Calculated properties

Formula; Space group; System; Theory; Remark; Result
tetragonal TaP; I41md; isolated 0.57 nm thick (001) slab, 4 atomic layers thick, inequivalent surfaces, Ta-terminated top covered by an ordered oxygen overlayer at 9 atoms nm⁻²; RPBE on rescaled r2SCAN geometries; this method missed its lab check on elements' work functions; average work function of the top and bottom surfaces 5.19 eV
beta-Si3N4; P63/m; Ge-for-Si substitution neighboring a Ge-for-Si substitution, total spin moment of 1 μB in the -1 charge state and 0 μB in the -2 charge state, with a metastable structure in the -1 charge state; HISS; "it has rearranged away from the named sites; one charge is never the lowest (negative U); such values missed their lab check"; "ΔE_rel at q = -1, initial geometry q = -2 1.31 eV; Huang–Rhys factor for lattice relaxation after the charge-state change -2 → -1, evaluated in charge state -1 56; effective phonon frequency ħΩ for charge state -1 in the -1/-2 configuration coordinate diagram 20 meV; ΔE_rel at q = -2, initial geometry q = -1 1.66 eV; Huang–Rhys factor for lattice relaxation after the charge-state change -1 → -2, evaluated in charge state -2 57; effective phonon frequency ħΩ for charge state -2 in the -1/-2 configuration coordinate diagram 26 meV"
Ni2Al3; P-3m1; N trapped at a vacancy of Al, the lowest of the inequivalent Al sites; PBEsol on rescaled r2SCAN geometries; "not checked against measurements; the lowest interstitial has a host atom off its site, which may take a high barrier to reach; in the undisturbed crystal it would dissolve less, bind to vacancies more strongly and perhaps move faster; includes the vacancy's move to another kind of site"; "log₁₀ c_v for 50% N trapping at 100 °C (c_v in vacancies per host atom) -13.6; log₁₀ c_v for 50% N trapping at 400 °C (c_v in vacancies per host atom) -7.4; log₁₀ c_v for 50% N trapping at 800 °C (c_v in vacancies per host atom) -4.5"
alpha-quartz SiO2; P3221; K at an interstitial site neighboring a C-for-O substitution, N↑ − N↓ equivalent to 1 μB at q = 0 and 0 μB at q = -1; HSE; such values missed their lab check; "ΔE_rel at q = 0, initial geometry q = -1 1.17 eV; Huang–Rhys factor for lattice relaxation after the charge-state change -1 → 0, evaluated in charge state 0 19; effective phonon frequency ħΩ for charge state 0 in the 0/-1 configuration coordinate diagram 51 meV; ΔE_rel at q = -1, initial geometry q = 0 1.19 eV; Huang–Rhys factor for lattice relaxation after the charge-state change 0 → -1, evaluated in charge state -1 18; effective phonon frequency ħΩ for charge state -1 in the 0/-1 configuration coordinate diagram 55 meV"
product complex of the gas-phase ligand exchange Ir(hfac)(CO)2 + AlCl3 → IrCl(CO)2 + Al(hfac)Cl2; -; "singlet; hfac: hexafluoroacetylacetonate"; ωB97X-D3(BJ); -; "Al–O distance (bond formed in the reaction) 1.84 angstrom; Mayer bond order (MBO) of the Al–O bond created during the reaction 1.38"
amorphous HfO2 between Ti3AlC(001) electrodes; -; "C atom (bonded to 6 Ti at 2.07 to 2.12 Å; 2.9 Å from the defect's centre; 2.0 Å into the electrode from the electrode's outer plane) at interstitial H (4.0 Å into the electrode from the electrode's outer plane) in a stack"; r2SCAN ΔSCF; "atoms' shifts narrowly missed their lab check; one small model of the interface; the stack's own moments are left out"; "C 1s core-electron binding energy (CEBE) from the Fermi level, with one-line calibration to experiment 282.16 eV; C 1s BE shift vs. the mean BE inside the defect-free electrode 0.07 eV"
tetragonal rutile SnO2; -; Zn-for-Sn substitution neighboring a Nb-for-Sn substitution, charge 0, spin 1/2, about Cs symmetry, nucleus: Zn with 5 O at 2.00 to 2.27 Å, part of the defect, 2.27 Å from the atom with the most spin; PBEsol on HSE06 geometries; the isotropic part lacks core polarization; "a_iso(⁶⁷Zn) -7.08 MHz; b(⁶⁷Zn) (hyperfine convention A∥ = a + 2b) -0.10 MHz"
ZrB2; P6/mmm; Sb on Zr's site; RPBE on r2SCAN geometries; "not checked against measurements; may not be converged with the cell's size"; solution energy of Sb relative to bulk Sb and bulk Zr 7.25 eV